Relaxed structures from a DFT study of these cases:
- a Ga vacancy with added H near the interface of amorphous HfO2 on amorphous InGaZnO4
- a Ga vacancy near the interface of amorphous HfO2 on amorphous InGaZnO4

They can include metastable forms and reference structures, such as a clean host or a free molecule. Learned potentials proposed many of the starting structures, and made any amorphous part.

A periodic cell (Ga19Hf40In20O160Zn20, charge +1), relaxed in HSE06:
259
Lattice="11 0 0 0 11 0 0 0 26.3517" pbc="T T T"
O 7.963 1.151 0.068
O 6.109 8.458 0.125
In 1.766 9.357 0.282
O 4.407 5.795 0.424
O 5.257 0.114 0.483
Ga 0.849 4.363 0.719
O 3.494 8.336 0.662
O 10.364 5.614 0.798
Zn 5.268 2.061 1.026
In 9.639 2.122 0.99
O 0.238 7.968 1.12
O 7.719 9.855 1.513
Zn 6.992 7.485 1.587
O 7.21 5.431 1.678
In 4.905 9.606 1.844
In 9.731 9.502 1.898
O 0.767 10.305 1.878
In 1.913 1.059 1.95
O 0.755 2.851 1.98
O 1.858 5.399 1.96
Zn 7.309 0.624 2.138
O 3.667 2.181 2.216
Ga 9.033 5.53 2.194
In 3.678 6.642 2.198
O 8.789 7.461 2.32
O 6.623 2.424 2.427
Ga 0.706 6.807 2.491
O 9.258 3.697 2.647
O 9.277 0.91 2.732
O 5.396 7.773 2.781
O 3.253 10.48 2.81
Zn 2.983 3.822 2.884
Zn 6.252 4.23 2.953
O 2.05 7.861 3.104
O 4.542 4.928 3.456
O 5.892 10.845 3.46
O 10.497 5.953 3.605
Ga 1.702 9.649 3.583
Zn 4.288 0.971 3.727
In 0.125 3.872 3.804
Zn 8.201 2.478 3.922
O 10.311 9.268 3.941
O 1.254 0.612 4.101
In 10.21 0.358 4.604
O 2.02 4.066 4.56
O 7.699 5.971 4.574
In 9.132 7.588 4.559
In 5.841 7.181 4.742
O 3.744 6.881 4.958
O 7.304 8.647 5.02
Ga 6.826 10.378 4.955
O 6.798 3.282 5.088
O 10.208 2.67 5.199
O 8.18 0.666 5.298
O 3.781 1.702 5.427
O 2.146 9.452 5.417
In 3.676 4.873 5.522
Ga 7.283 4.813 5.958
In 2.079 0.566 6.105
Zn 5.454 2.152 6.147
Ga 3.072 8.058 6.156
O 5.671 5.643 6.33
O 10.993 10.708 6.433
O 5.97 0.073 6.454
O 9.918 7.463 6.518
O 4.791 8.511 6.795
Zn 0.398 8.758 6.778
Ga 10.677 3.044 6.948
Ga 7.739 0.98 7.144
O 1.851 7.408 7.336
O 1.038 1.893 7.549
O 3.316 4.468 7.514
O 0.073 4.758 7.463
O 8.332 4.892 7.484
Ga 4.829 10.149 7.639
Ga 9.76 6.079 7.676
Zn 5.622 7.008 7.736
O 9.244 2.17 7.8
O 6.526 2.283 7.774
O 3.075 10.672 7.807
Zn 1.768 5.593 8.014
O 8.465 10.567 8.069
In 10.425 0.343 8.343
O 0.473 9.5 8.741
O 7.219 7.299 8.775
In 7.951 3.462 9.035
Zn 2.169 2.101 9.061
Ga 4.197 4.519 9.199
O 4.589 6.365 9.24
O 5.824 10.49 9.159
In 7.624 9.204 9.32
Ga 2.267 9.774 9.424
Zn 5.613 1.496 9.508
O 10.166 6.611 9.456
O 3.983 2.697 9.57
O 3.871 8.877 9.787
O 6.209 4.433 10.037
O 2.436 5.416 10.004
Ga 10.867 8.289 10.037
O 2.193 0.399 10.297
O 10.166 0.739 10.312
O 7.322 1.972 10.344
Ga 3.224 7.171 10.438
In 6.332 6.5 10.557
O 1.602 8.191 10.62
O 9.286 8.988 10.729
O 1.325 2.802 10.757
O 9.168 3.968 10.855
Ga 9.68 5.71 11.041
Ga 4.946 9.968 10.955
O 6.454 8.731 11.142
O 5.098 0.799 11.384
Zn 0.686 1.003 11.442
Ga 1.663 4.449 11.431
In 8.521 0.75 11.45
In 3.371 1.848 11.613
Zn 6.658 3.345 11.736
O 8.144 6.473 11.805
O 4.524 6.572 11.87
O 0.287 5.666 11.993
O 3.303 3.877 12.216
In 8.143 8.511 12.525
O 4.032 9.51 12.49
In 9.685 3.191 12.841
O 10.428 1.223 12.999
O 7.773 2.17 12.977
O 7.939 10.539 12.992
O 2.196 0.966 13.114
Zn 5.032 8.045 13.108
O 6.051 4.469 13.214
Ga 4.185 5.152 13.169
O 0.795 3.695 13.548
Zn 7.495 5.832 13.773
O 2.535 6.171 13.788
O 0.303 8.1 13.771
O 9.98 8.654 13.837
Zn 2.818 10.095 13.773
O 9.321 4.866 13.917
O 6.814 7.742 14.022
Hf 0.647 5.65 14.138
Zn 9.96 10.581 14.064
Hf 7.105 0.892 14.525
O 1.154 8.939 14.496
Hf 1.157 1.923 14.56
O 4.258 8.012 14.893
O 4.386 4.886 15.055
O 5.334 1.785 15.198
O 5.91 10.372 15.377
O 0.247 0.297 15.507
O 10.397 2.704 15.534
Hf 5.976 3.72 15.519
O 8.543 10.909 15.5
O 7.839 2.495 15.689
O 7.344 5.243 15.707
O 2.833 10.583 15.653
O 10.412 6.082 15.761
Hf 3.439 6.515 15.843
O 2.333 2.518 15.951
Hf 9.247 4.399 16.029
Hf 5.941 8.421 15.998
O 1.745 5.353 16.051
Hf 4.538 0.269 16.584
Hf 9.59 1.176 16.583
Hf 1.121 9.806 16.717
O 5.125 6.754 17.026
O 7.575 7.851 16.956
O 2.265 7.853 17.107
O 10.675 8.301 17.228
O 5.719 4.004 17.417
Hf 0.57 6.468 17.439
O 10.938 4.295 17.502
O 4.802 9.415 17.513
Hf 1.874 3.511 17.604
O 10.434 10.717 17.81
O 8.487 4.671 17.874
Hf 6.867 5.926 17.99
O 5.574 1.03 18.16
Hf 8.908 8.773 18.223
O 2.328 10.535 18.173
O 9.206 2.013 18.343
O 3.41 2.523 18.492
O 2.157 5.364 18.61
O 7.935 10.486 18.694
O 0.939 2.214 18.82
Hf 3.386 8.686 18.953
Hf 5.205 3.221 19.239
Hf 9.969 3.755 19.232
O 8.091 7.17 19.245
O 10.607 6.15 19.271
O 5.807 5.316 19.588
Hf 9.733 0.462 19.677
Hf 2.57 1.02 19.717
O 1.58 7.983 19.708
Hf 6.457 0.453 19.962
O 9.895 9.088 20.006
O 6.902 2.511 20.185
O 8.654 4.718 20.4
Hf 1.393 5.914 20.404
O 4.3 7.633 20.38
O 3.316 10.094 20.413
O 4.617 1.427 20.493
O 0.61 0.17 20.587
O 9.802 2.255 20.745
O 4.191 3.932 20.841
O 0.448 4.185 20.785
Hf 9.234 6.594 20.871
O 8.239 0.28 21.069
Hf 0.615 9.176 21.131
O 6.088 9.982 21.415
O 2.297 2.076 21.457
Hf 4.716 5.837 21.479
O 0.128 7.08 21.749
Hf 7.652 3.629 21.788
Hf 0.413 2.379 21.932
O 8.038 7.832 21.906
O 2.607 6.085 21.966
O 6.528 5.28 22.195
Hf 4.236 9.322 22.199
Hf 4.171 2.445 22.373
Hf 7.981 9.781 22.43
O 2.14 8.798 22.488
O 10.129 9.576 22.629
O 4.093 0.27 22.847
O 8.901 5.476 22.762
O 6.243 2.527 22.894
O 5.12 7.467 22.942
O 8.851 2.857 23.245
O 4.165 4.366 23.239
O 0.595 0.899 23.473
Hf 7.254 6.749 23.527
Hf 1.601 7.082 23.453
O 0.49 3.488 23.579
O 8.554 0.117 24.059
O 7.231 8.81 24.106
O 3.289 2.148 24.327
Hf 9.72 4.474 24.362
Hf 10.446 10.477 24.446
O 0.139 6.096 24.52
O 4.017 9.309 24.466
O 6.162 0.394 24.595
Hf 7.409 2.033 24.567
O 2.986 6.446 24.701
Hf 4.168 0.277 24.881
O 5.906 5.943 24.864
O 0.695 8.695 24.89
Hf 1.241 2.098 25.029
O 8.575 6.426 25.124
Hf 3.983 4.428 25.188
Hf 4.624 7.509 25.326
O 8.159 3.745 25.466
O 5.523 3.169 25.801
Hf 10.209 7.316 25.823
Hf 7.313 10.087 25.8
O 10.702 3.321 25.94
O 9.345 9.264 25.887
O 10.874 0.799 25.974
O 2.234 3.759 25.997
O 2.434 0.404 26.134
Zn 6.755 4.827 26.256

A periodic cell (Ga19Hf40In20O160Zn20, net moment 1 μB), relaxed in HSE06:
259
Lattice="11 0 0 0 11 0 0 0 26.3517" pbc="T T T"
O 7.966 1.119 0.016
O 6.003 8.508 0.128
In 1.625 9.434 0.307
O 4.258 5.868 0.37
O 5.123 0.235 0.492
Ga 0.718 4.348 0.748
O 3.351 8.409 0.666
O 10.248 5.61 0.801
In 9.621 2.045 1.007
Zn 5.089 2.131 1.127
O 0.06 7.992 1.228
O 7.69 9.853 1.46
O 7.109 5.46 1.635
Zn 6.812 7.475 1.611
In 4.795 9.695 1.806
Zn 7.225 0.682 1.981
In 1.858 1.109 2.022
O 0.59 2.803 1.969
O 1.698 5.431 1.969
In 9.636 9.509 2.004
O 0.701 10.329 1.968
In 3.508 6.696 2.095
Ga 8.922 5.548 2.162
O 6.611 2.533 2.286
O 3.565 2.265 2.39
O 8.574 7.447 2.443
O 9.146 3.72 2.614
Ga 0.568 6.823 2.607
O 9.156 0.916 2.792
O 5.174 7.862 2.77
Zn 6.119 4.267 2.94
O 3.201 10.584 2.858
Zn 2.95 3.973 2.986
O 1.955 7.851 3.205
O 4.477 5.142 3.312
O 5.85 10.987 3.261
O 10.307 5.942 3.633
Ga 1.732 9.683 3.636
Zn 8.09 2.463 3.817
In 10.918 3.843 3.806
Zn 4.216 1.034 3.909
O 10.046 9.28 4.038
O 1.153 0.568 4.216
O 1.787 4.059 4.508
In 8.773 7.617 4.602
In 10.101 0.281 4.748
In 5.413 7.131 4.695
Ga 6.62 10.391 4.809
O 7.17 5.999 4.855
O 6.666 3.197 4.951
O 6.939 8.637 4.957
O 10.044 2.513 5.147
O 3.506 6.472 5.316
O 8.037 0.454 5.428
O 2.351 9.491 5.375
O 3.605 2.191 5.553
O 5.2 0.063 5.797
In 3.233 4.436 5.891
Ga 6.947 4.616 6.061
In 1.978 0.541 6.181
Zn 5.432 2.074 6.151
Ga 2.781 7.908 6.186
O 9.615 7.497 6.476
O 4.612 8.293 6.703
O 10.992 10.643 6.674
Ga 10.59 3.041 6.845
O 5.298 4.887 6.93
O 10.979 4.788 7.014
Ga 7.958 0.9 7.238
Zn 10.978 8.733 7.192
Ga 4.685 10.051 7.244
O 8.209 4.713 7.367
O 0.997 1.961 7.516
Ga 9.559 5.964 7.457
O 1.558 7.601 7.464
O 6.628 2.091 7.646
Zn 5.546 6.91 7.664
O 9.298 2.154 7.846
O 3.012 10.589 7.799
O 2.779 4.543 7.901
O 8.676 10.57 8.244
Zn 1.245 5.873 8.359
O 5.954 10.415 8.447
O 7.159 7.261 8.627
In 10.571 0.529 8.658
Zn 2.203 2.824 8.748
Ga 4.637 4.38 8.741
O 4.165 2.587 9.086
In 7.951 3.41 9.082
O 10.287 6.425 9.051
O 4.511 6.286 9.18
In 7.445 9.197 9.205
Zn 5.634 1.208 9.275
O 0.391 9.57 9.305
Ga 2.226 10.016 9.385
O 6.233 4.452 9.813
O 3.353 8.821 10.207
O 1.962 0.564 10.264
O 1.912 5.986 10.28
O 7.162 1.895 10.354
Ga 3.363 7.006 10.427
O 10.102 1.35 10.506
In 6.361 6.459 10.48
O 1.729 3.072 10.616
O 9.065 4.262 10.602
Ga 9.717 6.063 10.747
O 8.78 9.592 10.832
O 4.898 0.372 10.925
O 6.205 8.667 10.968
Ga 10.634 9.205 11.006
In 3.43 1.776 11.174
In 8.411 0.654 11.423
Ga 4.683 9.657 11.361
Ga 1.539 4.639 11.455
O 8.092 6.654 11.598
O 10.617 7.52 11.608
Zn 0.653 1.114 11.693
Zn 6.473 3.081 11.819
O 4.509 6.481 11.829
O 4.564 3.247 11.995
O 10.93 5.174 12.114
O 0.103 10.355 12.327
In 9.66 3.514 12.493
In 7.889 8.685 12.604
Ga 4.299 4.9 12.775
O 8.095 2.239 12.919
O 3.971 9.322 12.979
O 0.354 2.489 13.144
O 2.467 4.432 13.055
O 7.678 10.709 13.143
O 2.803 1.143 13.22
O 1.777 7.073 13.184
O 6.225 4.547 13.254
Zn 7.468 6 13.563
Hf 10.687 6.696 13.637
Zn 4.806 7.732 13.639
O 9.174 5.125 13.883
O 6.688 7.677 13.87
O 9.612 8.3 13.915
Hf 2.125 2.702 14.109
Zn 10.643 9.971 14.143
Zn 3.073 10.409 14.276
O 1.574 7.408 14.432
O 4.343 5.686 14.558
Hf 7.846 1 14.686
O 6.311 2.327 15.235
Hf 5.628 4.215 15.22
O 1.305 10.095 15.216
O 9.61 0.22 15.274
O 9.118 2.649 15.547
O 3.789 2.921 15.525
O 4.463 8.132 15.546
O 10.574 6.052 15.666
O 7.238 5.296 15.826
O 1.225 2.257 15.874
O 6.616 10.883 15.903
Hf 9.184 4.589 15.965
O 4.055 10.728 15.996
O 2.121 5.197 16.215
Hf 3.742 6.473 16.417
Hf 4.976 1.357 16.471
Hf 10.479 1.499 16.596
Hf 5.675 9.24 16.678
O 5.019 4.923 17.049
O 7.312 8.057 17.007
Hf 1.137 9.48 17.038
O 10.942 4.095 17.312
O 2.229 7.682 17.254
O 10.632 8.092 17.277
Hf 2.13 3.424 17.362
Hf 0.649 6.229 17.356
O 10.677 10.749 17.71
O 8.519 4.781 17.858
Hf 6.853 6.05 17.904
O 4.848 7.403 17.949
O 6.086 1.598 18.12
O 3.67 2.303 18.121
O 9.404 1.968 18.215
Hf 8.89 8.696 18.177
O 2.418 10.289 18.311
O 1.17 2.125 18.63
O 5.208 9.94 18.578
O 8.014 10.445 18.589
O 2.147 5.116 18.689
Hf 9.999 3.739 19.182
O 10.639 5.994 19.214
O 8.133 7.151 19.211
Hf 3.573 8.588 19.162
Hf 5.308 3.201 19.276
O 6.109 5.034 19.398
Hf 9.722 0.395 19.569
Hf 2.607 0.904 19.649
Hf 6.401 0.276 19.797
O 1.678 7.873 19.796
O 10.006 9.124 19.887
O 6.865 2.463 20.338
O 4.579 1.356 20.36
O 8.711 4.651 20.428
Hf 1.363 5.816 20.394
O 0.615 0.192 20.548
O 9.843 2.161 20.623
O 3.103 10.03 20.659
O 0.435 4.075 20.774
O 4.268 7.607 20.752
O 8.187 0.167 20.936
O 4.261 3.935 20.857
Hf 9.227 6.544 20.875
Hf 0.732 9.19 21.081
O 2.311 2.05 21.383
O 6.032 9.948 21.476
O 0.072 7.037 21.709
Hf 7.558 3.669 21.782
Hf 4.541 5.798 21.805
Hf 0.405 2.269 21.867
O 8.012 7.797 21.87
O 2.461 5.963 22.053
O 6.454 5.335 22.199
Hf 4.188 9.341 22.323
Hf 4.133 2.397 22.369
Hf 7.948 9.75 22.358
O 2.061 8.755 22.613
O 10.138 9.547 22.561
O 8.844 5.484 22.775
O 4.112 0.335 22.878
O 6.179 2.553 22.97
O 8.839 2.814 23.127
O 5.029 7.463 23.159
O 4.09 4.349 23.286
O 0.604 0.834 23.458
O 0.426 3.41 23.547
Hf 1.464 7.046 23.467
Hf 7.222 6.757 23.572
O 8.541 0.1 23.968
O 7.213 8.797 24.073
O 3.2 2.163 24.319
Hf 9.681 4.41 24.308
Hf 10.423 10.412 24.375
Hf 7.456 1.933 24.465
O 3.954 9.388 24.519
O 6.145 0.362 24.615
O 0.043 6.047 24.553
O 2.888 6.458 24.688
Hf 4.134 0.343 24.94
O 5.877 5.953 24.913
O 0.626 8.651 24.943
Hf 1.165 2.073 25.024
O 8.504 6.449 25.151
O 8.05 3.711 25.321
Hf 3.842 4.445 25.252
Hf 4.544 7.514 25.316
O 9.286 9.236 25.81
Hf 7.313 10.036 25.764
O 10.817 0.737 25.936
O 5.309 3.249 25.93
O 10.599 3.294 25.929
Hf 10.134 7.299 25.855
O 2.117 3.741 26.044
O 2.368 0.459 26.189
Zn 6.689 4.737 26.242

A periodic cell (Ga19Hf40In20O160Zn20, net moment 1 μB), relaxed in HSE06:
259
Lattice="11 0 0 0 11 0 0 0 26.3517" pbc="T T T"
O 7.967 1.082 0.021
O 6.021 8.456 0.105
O 4.302 5.787 0.332
In 1.652 9.386 0.282
O 5.141 0.186 0.462
O 3.378 8.354 0.628
Ga 0.777 4.32 0.714
O 10.281 5.569 0.764
In 9.637 2.028 0.982
Zn 5.123 2.096 1.071
O 0.093 7.95 1.204
O 7.691 9.81 1.458
O 7.136 5.43 1.635
Zn 6.845 7.451 1.595
In 4.818 9.654 1.782
O 0.633 2.779 1.945
O 0.729 10.29 1.942
Zn 7.245 0.647 1.98
In 1.884 1.075 1.982
O 1.736 5.397 1.95
In 3.552 6.644 2.044
In 9.656 9.469 1.968
Ga 8.959 5.514 2.131
O 3.592 2.244 2.337
O 6.61 2.496 2.284
O 8.609 7.412 2.422
O 9.171 3.683 2.589
Ga 0.611 6.794 2.588
O 5.199 7.827 2.748
O 9.184 0.891 2.759
O 3.229 10.56 2.826
Zn 6.148 4.239 2.944
Zn 2.989 3.938 2.987
O 1.998 7.822 3.178
O 4.507 5.121 3.311
O 5.858 10.958 3.258
O 10.346 5.905 3.601
Ga 1.767 9.653 3.606
Zn 8.109 2.437 3.803
In 10.959 3.813 3.765
Zn 4.248 1.032 3.854
O 10.06 9.257 4.01
O 1.184 0.548 4.181
O 1.82 4.04 4.507
In 8.793 7.592 4.58
In 10.133 0.265 4.695
In 5.437 7.102 4.675
Ga 6.646 10.37 4.801
O 6.696 3.194 4.949
O 7.197 5.982 4.856
O 6.962 8.615 4.94
O 10.099 2.501 5.126
O 3.537 6.459 5.324
O 8.064 0.476 5.363
O 2.368 9.473 5.354
O 3.629 2.153 5.511
O 5.273 0.043 5.841
In 3.247 4.434 5.905
In 2.011 0.539 6.145
Zn 5.446 2.059 6.135
Ga 6.975 4.607 6.072
Ga 2.817 7.903 6.182
O 9.652 7.477 6.449
O 0.013 10.629 6.63
O 4.633 8.288 6.715
Ga 10.649 3.042 6.818
O 5.324 4.886 6.944
O 0.022 4.786 7.039
Zn 0.022 8.719 7.114
Ga 7.985 0.948 7.165
Ga 4.702 10.043 7.268
O 8.245 4.722 7.372
O 1.038 1.949 7.505
Ga 9.602 5.965 7.463
O 1.584 7.596 7.454
O 6.642 2.091 7.63
Zn 5.556 6.898 7.675
O 9.324 2.169 7.791
O 3.014 10.591 7.776
O 2.807 4.542 7.919
O 8.645 10.578 8.161
Zn 1.285 5.881 8.383
In 10.556 0.5 8.58
O 7.177 7.276 8.624
O 5.875 10.384 8.567
Zn 2.23 2.813 8.767
Ga 4.685 4.37 8.764
O 4.194 2.586 9.079
In 8.037 3.422 9.092
O 10.319 6.443 9.063
O 4.552 6.274 9.23
In 7.455 9.216 9.187
Zn 5.682 1.236 9.283
O 0.422 9.602 9.303
Ga 2.252 10.037 9.378
O 6.31 4.467 9.796
O 3.402 8.834 10.171
O 2.06 0.56 10.316
O 7.229 1.922 10.339
O 1.951 6.004 10.313
O 10.128 1.379 10.397
In 6.412 6.467 10.479
Ga 3.408 7.024 10.464
O 1.738 3.078 10.644
O 9.127 4.303 10.628
Ga 9.757 6.111 10.772
O 8.796 9.614 10.788
O 5.004 0.452 10.994
O 6.229 8.67 10.989
Ga 10.652 9.253 10.996
In 3.485 1.803 11.216
Ga 4.723 9.72 11.296
In 8.489 0.683 11.411
Ga 1.573 4.655 11.489
Zn 0.664 1.224 11.601
O 8.116 6.68 11.633
O 10.636 7.576 11.633
Zn 6.511 3.112 11.802
O 4.605 3.362 11.859
O 4.536 6.525 11.904
O 10.98 5.234 12.177
O 0.018 10.482 12.286
In 9.653 3.598 12.551
In 7.926 8.702 12.584
Ga 4.367 4.911 12.822
O 8.119 2.268 12.902
O 3.95 9.409 12.899
O 0.353 2.542 13.127
O 2.523 4.461 13.085
O 7.728 10.729 13.114
O 1.803 7.201 13.231
O 2.852 1.225 13.262
O 6.244 4.535 13.313
Zn 4.86 7.868 13.526
Zn 7.412 6.049 13.668
Hf 10.698 6.741 13.692
O 9.163 5.201 13.911
O 6.705 7.776 13.918
O 9.647 8.353 13.94
Hf 2.094 2.748 14.136
Zn 10.637 10.068 14.108
Zn 3.077 10.445 14.256
O 1.676 7.221 14.532
Hf 7.83 1.022 14.652
O 4.375 5.622 14.678
O 6.217 2.274 15.149
O 9.623 0.318 15.248
O 1.307 10.048 15.164
Hf 5.649 4.181 15.332
O 4.378 8.261 15.421
O 9.011 2.723 15.566
O 3.716 2.977 15.597
O 10.52 6.105 15.722
O 7.18 5.411 15.826
O 1.171 2.276 15.882
O 6.654 10.845 15.862
Hf 9.104 4.659 16.014
O 4.051 10.773 15.975
O 2.071 5.212 16.25
Hf 3.557 6.657 16.234
Hf 4.908 1.404 16.488
Hf 10.404 1.599 16.623
Hf 5.687 9.27 16.586
Hf 1.036 9.542 17.012
O 7.21 7.995 17.09
O 2.132 7.748 17.214
O 10.847 4.09 17.306
O 10.564 8.122 17.316
Hf 2.086 3.419 17.379
O 5.404 4.317 17.356
Hf 0.595 6.249 17.412
O 10.63 10.827 17.691
O 4.72 7.148 17.793
O 8.399 4.764 17.898
Hf 6.739 6.035 18.04
O 6.022 1.497 18.122
O 3.588 2.242 18.14
Hf 8.817 8.647 18.231
O 9.31 1.984 18.252
O 2.366 10.291 18.267
O 5.18 9.801 18.508
O 1.085 2.152 18.639
O 7.975 10.415 18.592
O 2.077 5.092 18.694
Hf 3.514 8.562 19.103
Hf 5.284 3.235 19.207
Hf 9.954 3.729 19.204
O 10.588 5.973 19.233
O 8.079 7.112 19.277
Hf 9.675 0.391 19.573
Hf 2.572 0.889 19.631
O 5.838 5.284 19.674
Hf 6.356 0.245 19.783
O 1.632 7.832 19.757
O 9.971 9.125 19.89
O 4.563 1.295 20.331
O 6.845 2.515 20.267
O 8.652 4.639 20.421
Hf 1.354 5.779 20.421
O 0.576 0.176 20.53
O 3.062 9.982 20.598
O 9.79 2.155 20.656
O 4.284 7.623 20.662
O 4.155 3.833 20.778
O 0.389 4.064 20.8
O 8.134 0.177 20.937
Hf 9.228 6.5 20.915
Hf 0.719 9.172 21.068
O 2.284 1.996 21.373
O 6.024 9.896 21.444
Hf 4.666 5.721 21.567
O 0.089 7.005 21.716
Hf 7.591 3.581 21.79
Hf 0.387 2.236 21.871
O 8.021 7.773 21.88
O 2.549 5.97 21.986
O 6.495 5.236 22.247
Hf 4.137 2.346 22.318
Hf 4.193 9.266 22.271
Hf 7.935 9.735 22.361
O 10.129 9.535 22.546
O 2.064 8.723 22.579
O 4.098 0.269 22.838
O 8.886 5.446 22.771
O 6.196 2.467 22.924
O 5.074 7.408 23.079
O 8.848 2.77 23.18
O 4.139 4.296 23.189
O 0.607 0.801 23.446
Hf 1.52 6.998 23.433
O 0.445 3.38 23.539
Hf 7.229 6.714 23.555
O 8.537 0.068 23.977
O 7.218 8.764 24.069
O 3.232 2.128 24.287
Hf 9.701 4.383 24.325
Hf 10.422 10.387 24.371
Hf 7.424 1.926 24.501
O 0.085 6.017 24.529
O 3.975 9.32 24.473
O 6.149 0.316 24.591
O 2.929 6.391 24.656
Hf 4.144 0.282 24.89
O 5.896 5.898 24.886
O 0.644 8.623 24.915
Hf 1.192 2.04 25.005
O 8.531 6.416 25.133
Hf 3.901 4.38 25.152
Hf 4.572 7.458 25.268
O 8.087 3.685 25.366
O 5.392 3.165 25.831
Hf 10.168 7.265 25.827
O 9.303 9.205 25.818
Hf 7.317 10.002 25.755
O 10.832 0.712 25.926
O 10.644 3.261 25.917
O 2.165 3.71 25.995
O 2.388 0.413 26.151
Zn 6.7 4.717 26.246
